Simulation summary

Within PBE, neutral antisite P on the As sublattice (P_As) (next to 2 Al and 2 In) in In₂AlPAs₂ [Cm] (36-site supercell) is found to have a mean radial displacement of the defect's first coordination shell (positive outward) of -0.066 Å and a maximum host-atom displacement of 0.074 Å.